First-principles data

Within DD-PBE0 on HSE06 geometries, a pair made of N substituting for O and N substituting for O in polar orthorhombic hafnium oxide in Pca2_1, orthorhombic (charge +3, spin 1/2, on the O site with 3 Hf at a mean 2.10 Å and the O site with 4 Hf at a mean 2.18 Å, about C1 symmetry) (remark: the electron may be partly the host's own) is found to have an integrated spin density summed over all Hf sites of 0.10 electrons, an integrated spin density summed over all N sites of 0.78 electrons and an integrated spin density summed over all O sites of 0.12 electrons.